DFT-PBE predicts that TiTaSiGe (space group Pmmm) ((010) in-plane biaxial strain of -1%) has a density of states within about 0.2 eV of the Fermi level of 0.467 states/eV per atom, an energy relative to the unstrained cell of 3.886 meV/atom and a mean in-plane stress, positive in tension of -3.970 GPa.
DFT (r2SCAN) gives ordered PdTe$_{0.5}$Se$_{1.5}$ (space group P2$_1$) a density of states within about 0.4 eV of the Fermi level of 0.550 states/eV per atom.
rigid-ion Morse (force field) predicts that ZnO (space group F-43m) (+3% biaxial strain in the (111) plane, other dimensions held) has a lowest optical phonon at the zone centre (negative if imaginary) of 397.6 cm⁻¹.
SevenNet-0 (machine-learned potential) gives the Ti-Ru-Ir-Al compound Ti$_2$Ru$_4$IrAl$_3$ (space group P4mm) a volume of 14.1 Å³/atom.
MACE-MPA-0 (machine-learned potential) predicts that LiCaIn2 (space group F-43m) has a volume of 24.0 Å³/atom.
PBE0@PBE predicts that rock-salt NaF (space group Fm-3m) (-2% uniaxial strain along [110]) has a calculated smallest direct gap of 9.058 eV. In the lab, unstrained NaF (Fm-3m) shows a band gap of 11.5 eV (approximate value).
LAK gives Pb$_3$SSe$_2$ (space group P$\bar{3}$m1) (remark: doubtful: it includes the strain energy of another functional's geometry) a formation energy of -0.69 eV/atom.
HSE06@PBE gives a two-dimensional structure of magnesium tin oxide MgSn$_2$O$_3$ (uniaxial strain ε$_{xx}$ = +4%, x ∥ shortest lattice vector) a calculated band gap of 3.23 eV.
GFN1-xTB (tight binding) predicts that InGa3P4 (space group R3m) (-1.5% biaxial strain in the (0001) plane) has an energy relative to the unstrained cell of 4.901 meV/atom and a mean in-plane stress, positive in tension of -2.314 GPa.
DFT-PBEsol predicts that a two-dimensional structure of gallium telluride GaTe (ε$_{yy}$ = +3%, other strain components zero, y in-plane and ⊥ shortest lattice vector) (remark: without LO-TO splitting) has a highest zone-center phonon of 284 cm-1.
DFT-PBEsol predicts that GeSi$_2$N$_4$ (space group Pm) (shear strain of +2.25% between the [001] and [010] directions) has a mean distance to the nearest neighbour of 1.749 Å, a shortest distance from Si to its first shell of neighbours of 1.724 Å and a longest distance from Si to its first shell of neighbours of 1.766 Å.
DFT-PBEsol gives 2H-GaP a lowest optical phonon at the zone centre (negative if imaginary) of 73.20 cm⁻¹.
DFT-PBE gives HfTaZr2Si4 (space group Pmmm) a density of 7.779 g/cm³, a mean distance to the nearest neighbour of 2.686 Å, a lattice constant a of 3.831 Å, a lattice constant b of 4.802 Å, a lattice constant c of 7.592 Å and a mean distance from the Zr site to its 12 nearest neighbours of 2.943 Å.
DFT (r2SCAN) predicts that the V-Al-Sn compound V$_{12}$AlSn$_3$ (space group Pmmm) ((100) in-plane biaxial strain of +1.5%) has a volume of 14.9 Å³/atom.
DFT (LDA) predicts that a two-dimensional structure of ordered Zr$_{0.5}$Ti$_{0.5}$Se$_2$ (+1% equibiaxial in-plane strain) (remark: doubtful) has a density of states within about 0.2 eV of the Fermi level of 0.164 states/eV per atom.
PET-OMAD-S+D3(BJ) (machine-learned potential) gives HfZrCl8 (space group P2) (-0.75% biaxial strain in the (001) plane) an energy relative to the unstrained cell of 0.348 meV/atom and a mean in-plane stress, positive in tension of -0.307 GPa.